Calculated properties

Formula; Space group; Case; Theory; Remark; Defect formation energy [eV]
tetragonal CsHF2; -; neutral Cs vacancy defect (Vac_Cs), 32-atom cell, from the pure elements; DFT (PBEsol); -; 6.57
A15 Mo3Ga; Pm-3n, cubic; neutral Mo vacancy defect (Vac_Mo), 32-atom cell, Ga-rich; LAK; doubtful: it includes the strain energy of another functional's geometry; 2.68
trigonal ordered Ga0.75Al0.25N; P3m1, trigonal; neutral Al vacancy defect (Vac_Al), 32-atom cell, from the pure elements; SevenNet-l3i5+D3(BJ) (machine-learned potential); -; 9.22
cubic Hf4CN3; Pm-3m, cubic; neutral interstitial H (H_i), 32-atom cell, from the pure elements; PET-MAD-S 1.6 (machine-learned potential); -; 1.30
monoclinic Hg3Zn2SeTe4; Cm, monoclinic; neutral antisite Se on the Hg sublattice (Se_Hg) (site 2 of 3), 30-atom cell, from the pure elements; PW91; doubtful: it includes the strain energy of another functional's geometry; 1.49
wurtzite MgO; P63mc; neutral O interstitial, 48-atom cell, O-rich; optB88-vdW; doubtful: it includes the strain energy of another functional's geometry; 1.29
WSiC2; P63mc; neutral W vacancy, 32-atom cell, from the pure elements; PET-OMat-S (machine-learned potential); -; 2.53
β-Li3VO4; -; neutral antisite Li on the vanadium sublattice (Li_V), 32-atom cell, from the pure elements; DFT (PBE); -; 10.12